Computed values

r2SCAN with HSE06 band edges predicts that the point defect Al_Sn in calcium tin oxide (Ca6SnO8) in Fm-3m, cubic (growth conditions most conducive to defect formation) (remark: further charges may be stable) has a formation energy at the VBM for charge state 0 of 1.89 eV.